| crystal | symmetry | case | functional | remark | result |
|---|---|---|---|---|---|
| amorphous SiOₓ with x = 1.75 (modelled as Si40O70) | - | over 5 cells of 110 atoms | r²SCAN+rVV10 | the glass is a bond-switching model | density 2.25 g/cm³ |
| loss of H⁻ from PHF on gas-phase electron attachment to leave neutral PF | - | - | r²SCAN-D4//ωB97X-D3(BJ) | not checked against measurements | thermochemical threshold at 0 K 2.35 eV |
| fcc Ir | Fm-3m | Ag migration by the vacancy mechanism, path: the lowest for long-range travel, on Ir's site, paired with a vacancy of Ir | RPBE | the same calculation in PBEsol missed its lab check | lowest eigenvalue of the saddle-point elastic dipole tensor relative to the orientation-averaged ground state (positive for lattice expansion) -2.6 eV; intermediate principal component of the activation elastic dipole, saddle point minus orientation-averaged ground state (positive if it expands the crystal) 6.0 eV; max. principal value of the migration dipole tensor, transition state minus orientational average of the ground state (> 0 for expansion) 18.8 eV |
| Ga in place of one W atom 1.5 Å below the W(100) surface | - | - | rev-vdW-DF2 | this method missed its lab check on pure metals | formation energy of substitutional Ga at the W site relative to GaH3(g) − 3/2 H2(g) and W(s) -0.58 eV; energy change on moving the impurity to this site from an equivalent site 4.6 Å below the surface -0.19 eV |
| [WF6]⁻ dissolved in water | - | doublet state, octahedral geometry | B3LYP-D4/C-PCM with no outer waters | - | zero-point energy 27.6 kJ mol⁻¹; harmonic W–ligand symmetric stretching frequency 668 cm⁻¹; CN(W) 6 |
| the gas-phase dissociative electron attachment e⁻ + AlCl(OEt) → Al(OEt) + Cl⁻ | - | - | CCSD(T)//ωB97X-D3(BJ) | not checked against measurements | thermochemical threshold at 0 K -0.58 eV |
| α-quartz silica | - | interstitial Si, charge +3, spin 1/2, about C1 symmetry, nucleus: Si with 4 O at 1.58 to 1.79 Å, part of the defect, 3.64 Å from the atom with the most spin | DD-PBE0 on HSE06 geometries | this charge is never the stable one | integrated spin magnetization in the atom's Voronoi volume 0.005 electrons |
| gas-phase dissociative electron attachment e⁻ + AsH2(NMe2) → AsH(NMe2) + H⁻ | - | - | CCSD(T)//ωB97X-D3(BJ) | not checked against measurements | thermochemical threshold at 0 K 2.15 eV |